Computed values

RuC4O4 [Ibam, #72]
functional: HSE06
computed smallest direct gap: 3.124 eV

Ba3GeO [Pm-3m, #221]
functional: r²SCAN
formation energy: -1.5 eV/atom

CdHgZn2Te4 [Cm], -1% biaxial strain in the (001) plane
functional: PET-OMat-S (machine-learned potential)
volume: 33 Å³/atom

Mg3STe2 [Imm2, #44]
functional: GGA-PBEsol
bulk modulus: 42 GPa